## bare Ru(0001), Ti atom (bonded to 4 F, and to Ru of the surface) of intact adsorbed TiF4, coverage 0.99 per nm²
r²SCAN+rVV10 results
min. Ti-F bond distance: 1.76 Å
largest bonded Ti–F distance: 1.93 Å
distance from adsorbate Ti to the bonded surface Ru atom: 2.47 Å
height z (z = 0 at the top heavy atom of the adsorbate-free surface): 2.2 Å